Relaxed structures from a DFT study of the aqueous cleavage of the Si-N bond of Si(NHSiH3)(OH)2-NHSiH3 (a cluster model of silicon nitride) by HF with HCl; 3 further explicit waters, its parts already together

They can include metastable forms and fragments. Learned potentials proposed many of the starting structures.

The reactants' complex (1 Cl, 1 F, 18 H, 2 N, 5 O and 3 Si atoms, singlet), relaxed in B3LYP-D4 in a continuum of water:
30
pbc="F F F"
O 0.506 -1.931 -0.055
Si -0.741 -0.906 -0.117
O -1.411 -0.472 1.291
N -1.982 -1.445 -1.131
Si -3.693 -1.585 -0.817
N -0.067 0.642 -0.85
Si -1.225 1.697 -1.791
F 2.487 0.184 -2.026
Cl 0.521 0.238 3.559
O 2.449 -1.368 1.702
O 1.236 2.124 1.182
O 3.331 0.695 0.156
H 1.27 -1.777 0.566
H -0.839 -0.239 2.071
H -1.684 -1.849 -2.021
H -4.001 -2.67 0.149
H -4.217 -0.314 -0.266
H -4.346 -1.888 -2.111
H 0.358 1.225 -0.084
H -0.542 2.997 -1.949
H -1.457 1.032 -3.085
H -2.447 1.81 -0.977
H 0.754 0.41 -1.45
H 3.169 -0.104 0.717
H 2.95 -2.085 2.123
H 1.938 -0.925 2.424
H 2.691 1.356 0.518
H 1.089 3.072 1.321
H 1.017 1.677 2.036
H 2.885 0.4 -1.085

The products' complex (1 Cl, 1 F, 18 H, 2 N, 5 O and 3 Si atoms, singlet), relaxed in B3LYP-D4 in a continuum of water:
30
pbc="F F F"
O 1.315 0.994 -1.294
Si 1.169 -0.593 -1.619
O -0.331 -1.187 -1.356
N 2.279 -1.444 -0.671
Si 3.574 -0.906 0.359
N -1.145 -0.41 1.308
Si -1.151 -1.568 2.704
F 1.451 -0.793 -3.202
Cl -2.642 0.344 -2.64
O -3.501 0.807 0.364
O 0.8 1.639 1.4
O -0.437 2.571 -2.49
H 0.695 1.638 -1.753
H -1.218 1.97 -2.56
H 2.127 -2.455 -0.652
H 3.153 -0.788 1.779
H 4.68 -1.892 0.288
H 4.041 0.418 -0.109
H -0.468 0.384 1.44
H -1.547 -0.786 3.89
H 0.224 -2.092 2.807
H -2.13 -2.619 2.37
H -0.865 -0.862 0.412
H -1.101 -0.77 -1.832
H -2.079 0.026 1.101
H -4.331 0.332 0.523
H 0.431 2.532 1.479
H 1.045 1.547 0.454
H -0.725 3.291 -1.908
H -3.312 0.673 -0.595

An intermediate (1 Cl, 1 F, 18 H, 2 N, 5 O and 3 Si atoms, singlet), relaxed in B3LYP-D4 in a continuum of water:
30
pbc="F F F"
O -0.314 1.567 -0.25
Si -0.361 0.31 0.851
O -0.695 -1.222 0.224
N 0.032 0.551 2.512
Si -1.089 0.908 3.784
N 1.565 -0.154 0.457
Si 2.095 -1.837 0.838
F -2.01 0.612 1.161
Cl 2.065 1.552 -2.327
O -0.33 0.235 -3.538
O -0.346 -2.004 -2.358
O -2.145 1.471 -2.246
H 0.478 1.68 -0.821
H -0.325 -0.71 -3.099
H 1.002 0.498 2.816
H -0.293 1.002 5.036
H -2.113 -0.151 3.971
H -1.802 2.198 3.599
H 1.761 0.048 -0.541
H 3.562 -1.797 1.038
H 1.763 -2.69 -0.317
H 1.429 -2.277 2.078
H 2.162 0.523 0.948
H -1.613 -1.502 0.354
H 0.514 0.691 -3.213
H -1.11 0.755 -3.097
H -0.422 -1.756 -1.401
H 0.499 -2.474 -2.439
H -1.591 1.619 -1.436
H -2.369 2.353 -2.582
